compound  space group  case  method  remark  result
VSi2  P6222  interstitial B, most stable site, B next to 4 Si and 4 V, B taken from B2H6 with release of H2  r²SCAN  not checked against measurements  solution energy E_sol excluding zero-point energy 1.45 eV; zero-point-corrected energy of solution ΔE_sol 1.13 eV
1L MoS2 with 8.6 O_S substitutions per nm²  -  recoil ejection of MoO from the surface, kick along the outward normal to the group MoO as a whole with ligands that it shared with its neighbours, which has 3 Mo-S, 2 Mo-O and 2 O-Mo bonds to the surface and whose Mo lies 1.63 Å below the highest atom, 1.40 nm² cell at 0 K  r2SCAN+rVV10 on r2SCAN geometries  not checked against measurements  energy required to fully detach neutral MoO without re-optimisation of either fragment 14.83 eV
ZnTe  F-43m  Sn on Zn's site, in its lowest form at each charge  r²SCAN  not checked against measurements  trace of the relaxation volume tensor for q = +2, EF at the VBM 26.5 Å³; relaxation volume in charge state +2 with the Fermi level at the conduction band minimum 58.8 Å³; dΔE_f/dε for (001) in-plane biaxial strain (positive in tension), q = +2, εF = 0 at the VBM -75 meV/%; dE^f/dε under [110] uniaxial tension, charge state +2, EF = EV -37 meV/%
hafnium zirconate  P2_1  cadmium on the zirconium site, an ordered alloy  r²SCAN  this charge state isn't settled  shortest Cd–O bond length, q = +1 2.12 Å; Δr(Cd) from the lattice site, q = +1 0.03 Å
aluminium nitride  -  scandium on the aluminum site next to magnesium on the aluminum site, charge -1, atom: Sc with 4 N at 2.00 to 2.09 Å, part of the defect  r2SCAN ΔSCF  such values missed their lab check, which had only other elements  Sc 2p BE shift referenced to the scandium-on-aluminum defect with charge 0 -0.66 eV; Sc 2p initial-state CLS vs. Sc_Al (q = 0) -0.66 eV; Sc 2p XPS shift due to final-state effects (referenced to scandium substituting for aluminum in the 0 charge state) 0.00 eV
polar Pca2₁ ZrO2 with cation-site Al and anion-site H fractions of 3.12% and 1.56% respectively  -  stress-free, one quasi-random Zr31AlO63H cell, lowest unconstrained path found for polarization reversal in 32 formula units  r2SCAN+rVV10  -  volume per cation site at the transition state 33.82 Å³; calculated E_gap (at the transition state) 4.4 eV
In(OH)F(H2O)-NHIn(OH)2(H2O) (solvent: water)  -  before any attack on the bond shown by the dash  ωB97M-V/SMD//B3LYP-D4  -  WBI(In–N_leaving) 0.48; intrinsic atomic orbital (IAO) charge on the In center 1.67 e; leaving-nitrogen IAO charge -1.01 e; orbital energy of the HOMO -10.740 eV; LUMO energy (may be a diffuse state) -0.100 eV
the reaction (CH3)3CNH2* → CH3C(CH2)(CH3)NH2* + H* on Rh(111) precovered with 1.9 acac per nm²  -  1.57 nm² cell, acac: acetylacetonate  r2SCAN+rVV10//rev-vdW-DF2  the same calculation in rev-vdW-DF2 missed its lab check on clean surfaces' barriers; any barrier to entering the layer is left out; the slab's lower magnetic state isn't used  energy of the activated complex relative to the reactant in the gas phase -0.97 eV
gaseous CClBr3  -  name: tribromochloromethane  G0W0@ωB97X-D3(BJ)//ωB97X-D3(BJ)  -  vertical ionization energy from occupied level 1 (counted from the HOMO, degenerate levels as one) 10.5 eV; vertical ionization energy from occupied level 2 (counted from the HOMO, degenerate levels as one) 10.8 eV; vertical ionization energy from occupied level 3 (counted from the HOMO, degenerate levels as one) 11.6 eV; vertical ionization energy from occupied level 4 (counted from the HOMO, degenerate levels as one) 12.6 eV; vertical ionization energy from occupied level 5 (counted from the HOMO, degenerate levels as one) 15.6 eV; vertical ionization energy from occupied level 6 (counted from the HOMO, degenerate levels as one) 16.0 eV
antiparallel bilayer of CdI2-type ZnBr2 on PtSe2 midway between AbC AcB and AbC BaC stacking  -  sites lettered from the bottom, anions in capitals, strained to a common lattice  rev-vdW-DF2  not checked against measurements; sensitive to the choice of valence shells  relative energy ΔE (reference: AbC AcB stacking) 11.70 meV per unit cell; van der Waals gap (distance between facing atomic planes) 3.275 Å
transformation of surface-bound Ta(CH3O)4(NH) into surface-bound Ta(CH3OH)(CH3O)3N on the nitrogen-terminated (10-11) face of epsilon-TaN  -  -  rev-vdW-DF2  -  N–H distance in the transition state, breaking bond 1.28 Å; O···H distance in the TS geometry (bond making) 1.24 Å; ν‡ (magnitude of the imaginary frequency, fixed slab) 1082 cm⁻¹; total net Bader charge of the adsorbed species in the TS geometry -0.87 e; zero-point energy correction to the forward activation energy -0.13 eV
gaseous Cu(nacnac)(N2)  -  name: (N,N'-dimethyl-2,4-pentanediiminato)(dinitrogen)copper  G0W0@ωB97X-D3(BJ)//ωB97X-D3(BJ)  not checked against measurements  vertical ionization energy from occupied level 25 (counted from the HOMO, degenerate levels as one) 20.8 eV; vertical ionization energy from occupied level 26 (counted from the HOMO, degenerate levels as one) 21.8 eV; vertical ionization energy from occupied level 27 (counted from the HOMO, degenerate levels as one) 22.3 eV; vertical ionization energy from occupied level 28 (counted from the HOMO, degenerate levels as one) 23.3 eV; vertical ionization energy from occupied level 29 (counted from the HOMO, degenerate levels as one) 23.9 eV; vertical ionization energy from occupied level 30 (counted from the HOMO, degenerate levels as one) 27.5 eV
amorphous-phase Ta2O5  -  reaction Ta-O + HBr → Ta-Br + H-O of one molecule with one Ta-O bond, at one 1.9 Å bond picked for a low transition state and for a low product, with the attacked Ta bonded to 5 O, and the leaving O to 2 Ta at an angle of 147° to the bond  transition-state theory on r2SCAN+rVV10  not checked against measurements; a learned potential made the glass; the attacked bond doesn't fully break; no tunnelling or back reaction  common logarithm of the preexponential factor A in s⁻¹ (T = 25 °C, zero-point contribution included) 13.3; common logarithm of the preexponential factor A in s⁻¹ (T = 400 °C, zero-point contribution included) 12.8; common logarithm of the preexponential factor A in s⁻¹ (T = 900 °C, zero-point contribution included) 12.7
single layer SnGeSe2 of SnS type (upper: Ge and Se, lower: Sn and Se)  -  in a form with the polar displacement along the diagonal, on its own relaxed lattice  r2SCAN+rVV10  not checked against measurements  energy relative to the polar phase 53.47 meV per 4-atom cell
V_Ge near the interface of HfO2-capped SiO2 on Si0.75Ge0.25(001) strained to Si  -  3.1 Å into the Si0.75Ge0.25 from interface 4, the lower (001) face of Si0.75Ge0.25 against SiO2, at a site bonded to 2 Ge + 2 Si  HSE06  one site in one model; not converged with the cell's size; this method missed its lab check  Franck–Condon (vertical) charge transition level, -1 → -2, above the Si0.75Ge0.25 valence band edge 0.89 eV; E_relax after vertical transition (-1 → -2) 0.23 eV; Franck–Condon (vertical) charge transition level, -2 → -1, above the Si0.75Ge0.25 valence band edge 0.40 eV; E_relax after vertical transition (-2 → -1) 0.27 eV; ΔQ = (Σ mi ΔR_i²)^½ between charge states -1 and -2 4.8 amu^½ Å
CNH(a) → NH(a) + C(a), Ni2Al3(10-11), Al termination  -  -  harmonic transition-state theory on RPBE//rev-vdW-DF2  -  log10 of the forward rate constant in s⁻¹ at 200 °C 2.6; log10 of the forward rate constant in s⁻¹ at 300 °C 4.5; log10 of the forward rate constant in s⁻¹ at 400 °C 5.8; log10 of the reverse reaction rate per site in s⁻¹ at unit coverages and 300 °C -9.2
gaseous Te(tBu)Cl  -  name: (tert-butyl)chlorotellurium  G0W0@ωB97X-D3(BJ)//ωB97X-D3(BJ)  not checked against measurements  vertical ionization energy from occupied level 8 (counted from the HOMO, degenerate levels as one) 14.2 eV; vertical ionization energy from occupied level 9 (counted from the HOMO, degenerate levels as one) 15.5 eV; vertical ionization energy from occupied level 10 (counted from the HOMO, degenerate levels as one) 15.7 eV; vertical ionization energy from occupied level 11 (counted from the HOMO, degenerate levels as one) 17.9 eV; vertical ionization energy from occupied level 12 (counted from the HOMO, degenerate levels as one) 19.8 eV; vertical ionization energy from occupied level 13 (counted from the HOMO, degenerate levels as one) 22.7 eV
α-cristobalite SiO2(101) with a single-silanol density of 4.9 nm⁻²  -  band of the Si-O stretch of OH bonded to Si (mixed with the bend of OH bonded to Si; motion of the slab's own bonds; 6 modes per cell) at the reacting site before the step O-H* + HfCp2Me2 → O-Hf(C5H5)2Me* + CH4, 1.6 nm² cell  r2SCAN+rVV10  -  average interatomic distance in the bonds that stretch 1.630 Å; k∥ (Cartesian, interatomic, along the bond) 26.3 eV/Å²; fraction of the band's vibrational character from the assigned motion 55 %
β-Si3N4(0001) with 6.0 NH2 and 6.0 NH per nm²  -  reaction N-H* + N-Al(NH2)2* → (N)2Al(NH2)* + NH3 (condensation; following N-H* + AlMe3 → N-AlMe2* + CH4 and then N-AlMe2* + NH3 → N-AlMe(NH2)* + CH4 and then N-AlMe(NH2)* + NH3 → N-Al(NH2)2* + CH4; the grafted Al is bonded to one N and two NH2 of the surface), 1.50 nm² cell  HSE06-D3(BJ)//r2SCAN+rVV10  -  calculated initial band gap Eg of the thin slab with its surface states 4.17 eV; position of the slab's highest filled level on the vacuum scale prior to the reaction step -5.02 eV; energy of the slab's lowest unoccupied state relative to the vacuum level before reaction -0.85 eV; calculated energy gap of the thin slab including surface states at the reaction's saddle point 3.91 eV; calculated thin-slab Eg including surface states after reaction and desorption of any gaseous byproduct 3.94 eV; vacuum-aligned highest occupied eigenvalue of the slab in the final state without any gas-phase product -4.76 eV
dissociation of adsorbed cyclo[C(CH3)(SiI2)CHCHCHCH] into adsorbed cyclo[C(CH3)(SiI)CHCHCHCH] and adsorbed I on the Si-terminated (210) surface of HfSi (cell axes ordered b < c < a)  -  -  optB88-vdW//rev-vdW-DF2  the same calculation in rev-vdW-DF2 missed its lab check; the top lies below the separated reactants or products  ETS − EIS, with the adsorbed reactant as initial state -0.02 eV
amorphous mixed oxide of indium, gallium and zinc in the atomic proportions 2:3:1  -  Ga atom (bonded to 5 O; 3.55 Å from the defect) at an O vacancy holding one H (charge -1; as H on metal; the missing O was bonded to 2 In and 2 Ga; nearest metals In at 1.6 Å, In at 2.1 Å, Ga at 2.2 Å, Ga at 2.3 Å and Zn at 3.4 Å)  r²SCAN  such values missed their lab check; a learned potential made the glass; metals trap two of the electrons, and in HSE06 such forms are almost never as stable as charge +1  C_Q (e²qQ/h) of ⁷¹Ga -19.3 MHz; EFG asymmetry parameter η 0.82
zinc-blende CdTe  F-43m  Ta on Cd's site  r2SCAN+rVV10 with HSE06 band edges  a further charge may be stable  lowest value of q among the stable charge states 0.00 e
In_i in amorphous Ti35Al15N50  -  relaxed from the largest voids, mean over sites  r²SCAN  not checked against measurements; a learned potential made the glass  incorporation energy with respect to bulk In 2.41 eV
baddeleyite-type hafnium(IV) oxide  -  zirconium on the hafnium site next to indium on the hafnium site, charge 0, spin 1/2, about C1 symmetry, nucleus: Hf with 7 O at 2.05 to 2.24 Å, 2.11 Å from the atom with the most spin  HSE06  -  ∫(ρ↑ − ρ↓) dV over the atom's Voronoi cell -0.007 electrons; l = 1 component of the spin population in the atom's PAW sphere -0.001 electrons; Nd↑ − Nd↓ in the atom's PAW sphere -0.008 electrons
gallium monoarsenide  -  sulfur on the arsenic site next to gallium on the arsenic site, in its lowest form at each charge  DD-r2SCAN  the spin is unsure  trace of the relaxation volume tensor for q = +1, EF at the VBM 2.4 Å³; relaxation volume in charge state +1 with the Fermi level at the conduction band minimum 20.6 Å³; minimum dE_f/dε over defect orientations for biaxial tensile strain in the (001) plane, q = +1, EF at the VBM -27 meV/%; (dE_f/dε_∥)_max over orientations, (001) biaxial strain, tension positive, q = +1, EF = E_VBM -6 meV/%; strain derivative of the defect formation energy for uniaxial stress along [110] (tensile strain positive), charge state +1, EF at the VBM, minimum over defect orientations -39 meV/%; strain coefficient of the formation energy (tension positive) for uniaxial loading along [110] with free lateral relaxation, most positive over orientations, charge +1, Fermi level at EV 12 meV/%
bare W(110)  -  ordered monolayer of the thiol C6HF5S (R-SH → RS* + ½ H2, R = pentafluorophenyl)  rev-vdW-DF2  this kind of calculation missed its lab check; at one density or more, a packing with broken molecules is lower, so the layer may not last  coverage Γ of lowest E per molecule (tested at 2.83, 3.54 and 4.04) 2.83 molecules/nm²
gallium monophosphide  -  technetium on the gallium site, charge -1, spin 1/2, about C3v symmetry, nucleus: Tc with 4 P at 2.29 to 2.33 Å, part of the defect and with the most spin  r2SCAN on HSE06 geometries  transition-metal guests' couplings missed their lab check; the orbital term is left out, and may be large  isotropic ⁹⁹Tc hyperfine coupling a -125 MHz; ⁹⁹Tc dipolar hyperfine constant b (A∥ = a + 2b) 88.8 MHz
amorphous-phase InGaZnO4  -  reaction Zn-O + H2 → Zn-H + H-O of one molecule with one Zn-O bond, at one 1.97 Å bond picked for a low transition state, with the attacked Zn bonded to 4 O, and the leaving O to 2 Zn and 2 In at angles of 84°, 113° and 166° to the bond  transition-state theory on r2SCAN+rVV10  not checked against measurements; a learned potential made the glass; reducing the cations instead may be far more favourable; no tunnelling or back reaction  common logarithm of the preexponential factor A in s⁻¹ (T = 25 °C, zero-point contribution included) 12.7; common logarithm of the preexponential factor A in s⁻¹ (T = 400 °C, zero-point contribution included) 12.4; common logarithm of the preexponential factor A in s⁻¹ (T = 900 °C, zero-point contribution included) 12.2
amorphous oxide of In and Ga in the atomic ratio 3:1  -  metal atom (of those within 4 Å) whose 1s level changes most at interstitial H (charge +1)  HSE06 on r2SCAN geometries  such values missed their lab check, which had only other elements; a learned potential made the glass; some sites include a lasting rearrangement of the glass  mean magnitude of the ¹¹⁵In quadrupolar coupling constant C_Q over 25 sites where that atom is In 190 MHz; ¹¹⁵In C_Q magnitude (min. of 25 In sites) 60 MHz; maximum magnitude of the ¹¹⁵In quadrupolar coupling constant C_Q over 25 In sites 348 MHz; 1σ spread in the magnitude of C_Q(¹¹⁵In) across 25 In sites 67 MHz; unsigned ¹¹⁵In QCC (C_Q), avg. of the 8 sites with In–O CN of 5 180 MHz; unsigned ¹¹⁵In QCC (C_Q), avg. of the 15 sites with In–O CN of 6 196 MHz
gas-phase ion-pair formation e⁻ + GaH2(NMe2) → GaH2⁻ + NMe2⁺ (rearranged) + e⁻  -  -  r2SCAN-D4//ωB97X-D3(BJ)  not checked against measurements  reaction threshold energy from thermochemistry at 0 K 8.11 eV
Si dangling bond (backed by two Si and one O) with Sb in place of the Si near the interface of SiO2 on Si0.75Ge0.25(001) strained to Si  -  0.8 Å into the Si0.75Ge0.25 from interface 2  HISS  one site in one model; not checked against measurements  passivation reaction energy (negative if exothermic) exchanging atoms with rhombohedral Sb and Si (Fermi level at mid-gap of Si0.75Ge0.25) 0.40 eV
HfSiO4  I41/amd  Y on Hf's site next to a vacancy of O, charge +1  r²SCAN  such values missed their lab check  O 1s XPS binding energy shift from the pristine host (initial-state approximation, one atom 2.1 Å away from the defect center) 0.25 eV; initial-state O 1s ΔBE referenced to the defect-free host (1 atom, distance to defect center 2.4 Å, algebraic minimum over 2 nonequivalent sites at that distance) -0.20 eV; O 1s BE(defective) − BE(pristine), initial state only, 2-atom mean for the higher-valued of 2 kinds of site at 2.4 Å from the defect centre -0.04 eV; O 1s XPS binding energy shift from the pristine host (initial-state approximation, one atom 2.5 Å away from the defect center) -0.24 eV; Si 2p XPS binding energy shift from the pristine host (initial-state approximation, one atom 3.0 Å away from the defect center) 0.10 eV; average initial-state O 1s core-level shift (CLS, binding-energy scale) from pristine bulk for 2 atoms in the shell 3.2 Å from the defect center, lower in value of the shell's 2 environments -0.08 eV